Simulation summary

PBEsol at r2SCAN's lattice run on alpha-aluminum oxide (R-3c, No. 167), Zn–C complex (Zn(Al)–C(Al)), defect charge +1, C1 point symmetry finished: ⟨d(C–O)⟩ over 3 O neighbors of the defect C = 1.301 angstrom